First-principles data

compound & system & method & remark & core-level O 1s binding energy (from the vacuum level of the adsorbate-free surface, calibrated to one measured line) [eV] & core-level O 1s binding-energy shift (relative to the substrate's own line) [eV] \\
\hline
amorphous SiO2 with 4.1 F per nm² & O atom (in Cl3MoO; bonded to Mo) of reacted MoOCl4 (split into Cl3MoO (on O) and Cl (on Si)), coverage 0.69 per nm² & HSE06 ΔSCF on r2SCAN+rVV10 geometries & its lab check passed, but had no case like this; one small patch, and a learned potential made the glass; the surface is metastable, as it has a lower form; other products may be lower & 538.58 & -0.22 \\